First-principles data

| crystal | system | method | remark | result |
|---|---|---|---|---|
| reaction Ru(CH2CHCHCH2)(PhEt)* → Ru(CH2CHCHCH)(PhEt)* + H* on Ru(10-15) | PhEt: ethylbenzene | harmonic transition-state theory on r2SCAN+rVV10//rev-vdW-DF2 | the same calculation in rev-vdW-DF2 missed its lab check on barriers; an adsorbate's ring lies on the surface, and has nearly left its metal | log10 of the backward rate constant in s⁻¹ (300 °C, per site at unit coverages) -9.1 |
| Al(CH₃)₂* + NiCl₂* → Al(CH₃)₂Cl* + NiCl* on Ni(111) | - | harmonic transition-state theory on rev-vdW-DF2 | this method missed its lab check on barriers; a bond is so stretched that an adsorbate may be little more than its pieces; a pose with a barely broken bond is lower; only an estimate, as no saddle converged | log10 of the backward rate constant in s⁻¹ (300 °C, per site at unit coverages) 11.7 |
| SiH₂I₂(a) → SiH₂I(a) + I(a) on Si-terminated NbSi₂(10-12) predosed to a coverage of 16.9 Nb atoms/nm² | A = 1.53 nm² | harmonic transition-state theory on r2SCAN+rVV10//rev-vdW-DF2 | the same calculation in rev-vdW-DF2 missed its lab check on clean surfaces' barriers; the surface itself rearranges; the layer rearranges into a lower form than its reference; an adsorbed state may be short-lived; the layer has a lower arrangement that the search missed; the layer is metastable; no saddle, as the path falls straight to the products; may be too fast, as any rise to the separated fragments isn't counted; a reactant or product has no intact minimum; further bonds break past the saddle | log10 of the backward rate constant in s⁻¹ (300 °C, per site at unit coverages) -22.0 |
| reaction MoH2(Cp)* → MoH(Cp)* + H* on Mo(110) | - | harmonic transition-state theory on optB88-vdW//rev-vdW-DF2 | the same calculation in rev-vdW-DF2 missed its lab check on barriers; an adsorbate's ring lies on the surface, and has nearly left its metal | log10 of the backward rate constant in s⁻¹ (300 °C, per site at unit coverages) 9.7 |
| reaction CoCp2* → Co(cyclo[CCHCHCHCH])(Cp)* + H* on Al/Co-terminated CoAl(110) | - | harmonic transition-state theory on optB88-vdW//rev-vdW-DF2 | the same calculation in rev-vdW-DF2 missed its lab check on barriers; an adsorbate's ring lies on the surface, and has nearly left its metal | log10 of the backward rate constant in s⁻¹ (300 °C, per site at unit coverages) -3.4 |
| the reaction O2* → 2 O* on Ir(111) precovered with 1.9 (Cp) per nm² | 1.61 nm² cell | harmonic transition-state theory on RPBE//rev-vdW-DF2 | the layer has a lower arrangement that the search missed | log10 of the backward rate constant in s⁻¹ (300 °C, per site at unit coverages) -4.1 |
| decomposition of SiH₃CH₃* to CH₃* + SiH₃* on C54-structured TiSi₂(111) with Si termination and a precoverage of 3.7 N(CH₃)₂/nm² | A = 1.36 nm² | harmonic transition-state theory on RPBE//rev-vdW-DF2 | the layer rearranges into a higher form than its reference, and a lower one may exist | log10 of the backward rate constant in s⁻¹ (300 °C, per site at unit coverages) 2.0; log10 of the reaction probability per collision from the gas (300 °C, if the layer doesn't block it) -26.7 |
| cyclo[C(CH₃)(SiI₂)CHCHCHCH]* → cyclo[C(CH₃)(SiI)CHCHCHCH]* + I* on the Sc/Si-terminated ScSi(010) surface (axes c < a < b) | - | harmonic transition-state theory on optB88-vdW//rev-vdW-DF2 | the same calculation in rev-vdW-DF2 missed its lab check on barriers; further bonds break past the saddle | log10 of the backward rate constant in s⁻¹ (300 °C, per site at unit coverages) 6.1 |
| SiH₃Cl(a) → SiH₂Cl(a) + H(a) on Si-terminated TaSi₂(10-12) predosed to a coverage of 7.9 Br atoms/nm² | A = 1.53 nm² | harmonic transition-state theory on rev-vdW-DF2 | this method missed its lab check on clean surfaces' barriers; the surface itself rearranges; the layer rearranges into a higher form than its reference, and a lower one may exist; an adsorbed state may be short-lived; the layer has a lower arrangement that the search missed; may include a further rebuilding of the surface | log10 of the backward rate constant in s⁻¹ (300 °C, per site at unit coverages) 5.1 |
| the reaction CuI* → Cu* + I* on Al-terminated θ-CuAl2(001) precovered with 6.2 C2H5 per nm² | 1.46 nm² cell | harmonic transition-state theory on rev-vdW-DF2 | this method missed its lab check on clean surfaces' barriers; the surface itself rearranges; the layer rearranges into a lower form than its reference; an adsorbed atom has sunk below the surface; the layer has a lower arrangement that the search missed; the barrier may be too high, as the path starts above the reactants' lowest state; the saddle has no imaginary mode on a rigid slab | log10 of the backward rate constant in s⁻¹ (300 °C, per site at unit coverages) 5.7 |
| the reaction SiH2* → SiH* + H* on Si-terminated tetragonal MoSi2(112) | - | harmonic transition-state theory on r2SCAN+rVV10//rev-vdW-DF2 | the same calculation in rev-vdW-DF2 missed its lab check on barriers; the surface itself rearranges | log10 of the backward rate constant in s⁻¹ (300 °C, per site at unit coverages) 4.9 |
| reaction SiH3CH3* → CH3* + SiH3* on Si-terminated CoSi2(111) precovered with 5.4 CH3 per nm² | A = 1.12 nm² | harmonic transition-state theory on rev-vdW-DF2 | this method missed its lab check on clean surfaces' barriers; the surface itself rearranges; the layer rearranges into a lower form than its reference | log10 of the backward rate constant in s⁻¹ (300 °C, per site at unit coverages) -9.8 |
| the reaction Mo((CH3)3CNH2)((CH3)3CN)(NH)* → Mo((CH3)3CN)(NH)* + (CH3)3CNH2* on Mo/N-terminated β-Mo2N(001) | - | harmonic transition-state theory on r2SCAN+rVV10//rev-vdW-DF2 | the same calculation in rev-vdW-DF2 missed its lab check on barriers; the program warned about an electronic state | log10 of the backward rate constant in s⁻¹ (300 °C, per site at unit coverages) 3.2 |
| the reaction Al(CH3CH(CH2)CH3)3* → Al(CH3CH(CH2)CH3)2* + CH3CH(CH2)CH3* on Al/Cu-terminated η2-CuAl(001) (axes b < c < a) | - | harmonic transition-state theory on optB88-vdW//rev-vdW-DF2 | the same calculation in rev-vdW-DF2 missed its lab check on barriers | log10 of the backward rate constant in s⁻¹ (300 °C, per site at unit coverages) 6.1; log10 of the reaction probability per collision from the gas (300 °C) 0.0 |
| elementary step Pt(PF₃)* → PF₃* + Pt* on an Si-terminated PtSi(011) slab (lattice setting b < a < c) carrying 10.1 preadsorbed Si per nm² | A = 1.58 nm² | harmonic transition-state theory on r2SCAN+rVV10//rev-vdW-DF2 | the same calculation in rev-vdW-DF2 missed its lab check on clean surfaces' barriers; the surface itself rearranges; the saddle has no imaginary mode on a rigid slab | log10 of the backward rate constant in s⁻¹ (300 °C, per site at unit coverages) 4.7 |
| bond scission in Ta(CH₃OH)(CH₃O)₄(NH₂)* to give Ta(CH₃O)₄(NH₂)* and CH₃OH* on the N-terminated ε-TaN(10-11) slab | - | harmonic transition-state theory on rev-vdW-DF2 | this method missed its lab check on barriers; a bond is so stretched that an adsorbate may be little more than its pieces | log10 of the backward rate constant in s⁻¹ (300 °C, per site at unit coverages) -3.0 |
| transfer of one chlorine atom from NiCl₂* to the surface, leaving NiCl*, on NiSi(111) (Ni/Si-terminated, 5.2 preadsorbed CH₃/nm²) | A = 1.16 nm² | harmonic transition-state theory on RPBE//rev-vdW-DF2 | the barrier may be too high, as the path starts above the reactants' lowest state; the layer rearranges into a higher form than its reference, and a lower one may exist | log10 of the backward rate constant in s⁻¹ (300 °C, per site at unit coverages) 6.1; log10 of the reaction probability per collision from the gas (300 °C, if the layer doesn't block it) 0.0 |
| reaction SiH₃Cl* → SiH₂Cl* + H* on Ru/Si-terminated CsCl-type RuSi(110) with 6.2 CO per nm² preadsorbed | A = 0.97 nm² | harmonic transition-state theory on optB88-vdW//rev-vdW-DF2 | the same calculation in rev-vdW-DF2 missed its lab check on clean surfaces' barriers | log10 of the backward rate constant in s⁻¹ (300 °C, per site at unit coverages) 4.5; log10 of the reaction probability per collision from the gas (300 °C, if the layer doesn't block it) -1.5 |
| the reaction SiBr2(CH3)2* → SiBr2CH3* + CH3* on W(110) | - | harmonic transition-state theory on RPBE//rev-vdW-DF2 | the path may rise further; only an estimate, as no saddle converged; further bonds break past the saddle | log10 of the backward rate constant in s⁻¹ (300 °C, per site at unit coverages) -4.6; log10 of the reaction probability per collision from the gas (300 °C) -12.7 |
| reaction Al(CH3CH(CH2)CH3)2* → Al(CH3CH(CH2)CH3)* + CH3CH(CH2)CH3* on Al-terminated D023-ZrAl3(110) | - | harmonic transition-state theory on RPBE//rev-vdW-DF2 | no saddle, as the path falls straight to the products | log10 of the backward rate constant in s⁻¹ (300 °C, per site at unit coverages) 9.4 |
| elementary step CH₃CH₂I* → CH₃CHI* + H* on I-covered Rh(111) with 5.0 preadsorbed I atoms per nm² | A = 1.01 nm² | harmonic transition-state theory on RPBE//rev-vdW-DF2 | - | log10 of the backward rate constant in s⁻¹ (300 °C, per site at unit coverages) 7.8; log10 of the reaction probability per collision from the gas (300 °C, if the layer doesn't block it) -21.8 |
| surface step Si₃H₈(ads) → SiH₃SiH₂(ads) + SiH₃(ads) on Co/Si-terminated CoSi(100) with a preadsorbed CO coverage of 3.4 nm⁻² | A = 1.17 nm² | harmonic transition-state theory on RPBE//rev-vdW-DF2 | the barrier may be too low, as DFT didn't follow the whole path | log10 of the backward rate constant in s⁻¹ (300 °C, per site at unit coverages) -4.2; log10 of the reaction probability per collision from the gas (300 °C, if the layer doesn't block it) -3.1 |
| the reaction RuH2(PF3)2* → RuH(PF3)2* + H* on Al/Ru-terminated RuAl(110) | - | harmonic transition-state theory on optB88-vdW//rev-vdW-DF2 | the same calculation in rev-vdW-DF2 missed its lab check on barriers | log10 of the backward rate constant in s⁻¹ (300 °C, per site at unit coverages) 9.6 |